* gaseous Ta(OMe)5, name: pentamethoxotantalum: ωB97M-V//ωB97X-D3(BJ) (remark: not checked against measurements; the ion is at best metastable) electron affinity (adiabatic) -0.16 eV, vertical electron detachment energy of the anion 0.66 eV
* gaseous ZrCpBr, name: bromo(cyclopentadienyl)zirconium: r²SCAN-D4//ωB97X-D3(BJ) (remark: not checked against measurements; a ground state's spin is unsure) electron affinity (adiabatic) 0.96 eV, vertical electron detachment energy of the anion 0.99 eV